First-principles data

Crystal; Space group; Theory; Result
C₃H₉Cl₃GaOP; Cc, no. 9; r²SCAN+rVV10; "gap slope with pressure 49.1 meV/GPa; calculated gap slope with log volume -0.49 eV; calculated least direct gap slope with log volume 0.12 eV; hydrostatic bulk modulus 9.9 GPa"
Sc₂HfRh₉; P4/mmm, no. 123; r2SCAN; "absorption of a small sphere in water (400 to 700 nm) 15 μm²/μm³; absorption of a small sphere in water (700 to 1350 nm) 2.3 μm²/μm³"